Simulation summary

We ran DD-r2SCAN on Sb on Ge's site in rutile GeO2 (space group P42/mnm) (in its lowest form at each charge) (remark: not checked against measurements) and found that its relaxation volume (charge +1, Fermi level at the valence band top) is 6.3 Å³, its relaxation volume (charge +1, Fermi level at the conduction band bottom) is 14.7 Å³, its slope of the formation energy with tensile biaxial strain in the (001) plane (charge +1, Fermi level at the valence band top) is -107 meV/% and its slope of the formation energy with tensile strain under uniaxial stress along [100] (charge +1, Fermi level at the valence band top) is -28 meV/%.